ScSbSeTe2 [R3m] by PBE+D3(BJ) → volume per atom 28 Å³/atom